Calculated properties

* LaCoZn₃ (Pm3̄m), at 5 GPa: r²SCAN density of states N(E) averaged over approximately EF ± 0.2 eV 0.591 states/eV per atom, spin polarization near the Fermi level 1.73 %, max. atomic spin moment ms 0.762 Bohr magnetons
* Ru₆In₅P (Immm): PBEsol formation enthalpy 0.0 eV/atom
* MgLa₃Ru (Pm3̄m): MACE-MPA-0 (machine-learned potential) formation enthalpy -0.2 eV/atom
* CmPt₂ (Fd3̄m), at 6 GPa: PBEsol average volume per atom 18 Å³ per atom